Simulation summary

Crystal, Case, Theory, Remark, Result
bond scission of adsorbed WO2F that gives WO2* and F* on tungsten (110), -, r²SCAN+rVV10//rev-vdW-DF2, the same calculation in rev-vdW-DF2 missed its lab check, activation energy (E_a) relative to the adsorbed reactant state 1.31 eV
the reaction BN* → B* + N* on Al/Ni-terminated NiAl(110), -, RPBE//rev-vdW-DF2, -, activation energy (E_a) relative to the adsorbed reactant state 1.86 eV
"loss of one N atom from adsorbed CCN to the surface, forming C2* and N*, on Al-terminated Al3Ta(110)", -, RPBE//rev-vdW-DF2, -, activation energy (E_a) relative to the adsorbed reactant state 1.55 eV
"surface reaction Ti(NH3)F_ads → Ti(NH2)F_ads + H_ads on TiN(100), N/Ti termination", -, optB88-vdW//rev-vdW-DF2, the same calculation in rev-vdW-DF2 missed its lab check, activation energy (E_a) relative to the adsorbed reactant state 0.48 eV
SiHCl3(ads) → SiHCl2(ads) + Cl(ads) on Si-terminated C54-phase TiSi2(111), -, r²SCAN+rVV10//rev-vdW-DF2, "the same calculation in rev-vdW-DF2 missed its lab check; an adsorbed state has a lower form, perhaps behind a barrier; a pose with a barely broken bond is lower; a lower path, on which other bonds change too, may exist", activation energy (E_a) relative to the adsorbed reactant state 0.72 eV
the reaction SiI3OC(CH3)(CHC(CH3)(O))* → SiI2OC(CH3)(CHC(CH3)(O))* + I* on Si-terminated PtSi(011) (axes b < a < c), -, optB88-vdW//rev-vdW-DF2, "the same calculation in rev-vdW-DF2 missed its lab check; a lower, chelated state may have been missed; the barrier may be too low, as DFT didn't follow the whole path", activation energy (E_a) relative to the adsorbed reactant state 0.11 eV
"loss of one H atom from adsorbed CH3CH2CH2 to the surface, forming CH3CHCH2* and H*, on Si-terminated NiSi2(111)", -, rev-vdW-DF2, this method missed its lab check, activation energy (E_a) relative to the adsorbed reactant state 1.54 eV
"surface reaction SiF3_ads → SiF2_ads + F_ads on NiSi(111), Ni/Si termination", -, RPBE//rev-vdW-DF2, -, activation energy (E_a) relative to the adsorbed reactant state 0.85 eV
reaction CO* → C* + O* on Si-terminated tetragonal WSi2(112), -, r²SCAN+rVV10//rev-vdW-DF2, the same calculation in rev-vdW-DF2 missed its lab check; the surface itself rearranges, "activation energy (E_a) relative to the adsorbed reactant state 0.74 eV; transition-state level on the energy profile, with the gas-phase reactant as zero -0.08 eV"
the reaction cyclo[C(CH2CH3)(O)CHCHCHCH]* → (EtCp)* + O* on Co(0001), -, optB88-vdW//rev-vdW-DF2, the same calculation in rev-vdW-DF2 missed its lab check, activation energy (E_a) relative to the adsorbed reactant state 0.30 eV
SiH4(a) → SiH3(a) + H(a) on Si-terminated t-MoSi2(112) predosed to a coverage of 12.1 O atoms/nm², 1.24 nm² cell, rev-vdW-DF2, "this method missed its lab check on clean surfaces' barriers; the surface itself rearranges; the layer has a lower arrangement that the search missed; the barrier may be too high, as the path starts above the reactants' lowest state; the layer rearranges into a higher form than its reference, and a lower one may exist; may include a further rebuilding of the surface", activation energy (E_a) relative to the adsorbed reactant state 1.29 eV; transition-state energy relative to the separately adsorbed products 1.44 eV
NO* dissociation to N* and O* on the Al-terminated RuAl(100) surface, -, rev-vdW-DF2, this method missed its lab check, activation energy (E_a) relative to the adsorbed reactant state 0.02 eV